Calculated properties

Ti6Ga2N [No. 164]
functional: HSE06
mean atomic volume: 14.7 Å^3/atom